{"formula": "ZrBrCl", "case": "Se substituting for Cl in a sheet, 12.5% Se", "xc": "DFT-PBEsol", "height between the outermost atoms [Å]": 3.769, "mean distance from the doped site to its 3 nearest neighbours [Å]": 2.632, "change in area per atom [%]": 2.126}
{"formula": "HfTiSe₃Te", "sg": "#156", "case": "I replacing Te, 1 in 4", "xc": "rVV10", "density of states within about 0.4 eV of the Fermi level [states/eV per atom]": 0.484}